Computed values

We ran HSE03 on L12 FeNi3 in Pm-3m, cubic and found that its density of states within about 0.4 eV of the Fermi level is 0.321 states/eV per atom, its spin polarisation near the Fermi level is -29.67 % and its largest spin moment on one atom is 3.516 μB. As measured, it has an ordered moment of 3.1 μB (single crystal, for Fe, 300 K, atomically ordered, neutron scattering).
When a neutral C interstitial in Nb5WC3 in P3m1 (36-atom cell) is calculated with PBEsol, the density of states within about 0.4 eV of the Fermi level is 0.372 states/eV per atom.
When Si4Ta3Zr2 (010) in P21/c, monoclinic (6.8 Å film) is calculated with r2SCAN, the surface energy is 2.67 J/m2.
When Mg2Zn6S2Te5I in P1 (close pair) is calculated with r²SCAN+D3(BJ)-ATM (remark: doubtful: it includes the strain energy of another functional's geometry), the interaction energy of the pair (negative for attraction) is -0.648 eV.
When Pb2Cd2SnSe5 in R-3m is calculated with PBEsol, the calculated smallest direct gap is 0.368 eV.
We ran PBEsol on CSScY (11-20) in P63mc, hexagonal (5.3 Å film) and found that its electron affinity is 3.20 eV.
We ran PBEsol on the (100) surface of HfVO4 in C2/m (18.1 Å film) and found that its largest spin moment on one atom is 0.751 μB.
When FrRb2TaTe4 in I-42m, tetragonal is calculated with r2SCAN, the formation energy is -0.97 eV/atom.
We ran HSE06 on a neutral Au vacancy (14-fold site) in MgYAu4Al2 in R-3m (32-atom cell) and found that its density of states within about 0.4 eV of the Fermi level is 0.303 states/eV per atom.
When a selenium atom occupying a boron lattice site in AuBNi3Y in P-31m, trigonal (1 in 6) is calculated with r²SCAN+rVV10, the substitution energy is 1.64 eV.
When Li8PtO6 in R-3 is calculated with HSE06, the calculated widest gap near the Fermi level is 4.117 eV and the calculated gap between filled and empty levels is 4.117 eV.
When the neutral silicon vacancy (next to 2 Ir, 5 Ni and 6 Si) in IrNi3Si4 in R3, rhombohedral (32-atom cell) is calculated with HSE06, the density of states within about 0.4 eV of the Fermi level is 0.238 states/eV per atom.
We ran HSE06 on LaY5Sb3As3 in Cm and found that its density of states within about 0.4 eV of the Fermi level is 0.089 states/eV per atom.
We ran r²SCANh on NbO4Sc in Cmcm, orthorhombic and found that its onset of strong absorption (10 per μm) is 5.877 eV, its reflectance at 589 nm is 11.14 %, its refractive index at 589 nm is 2.002, its extinction coefficient at 589 nm is 0.000, its refractive index at 193 nm is 2.998 and its extinction coefficient at 193 nm is 0.700.
We ran r²SCAN+D3(BJ) on a neutral As interstitial in Y4AsSe3 in Pm-3m (32-atom cell, from the pure elements) and found that its formation energy is 2.79 eV.
When CdCs2K2P2 in R-3m, rhombohedral is calculated with LDA, the electron effective mass is 0.30 m_e.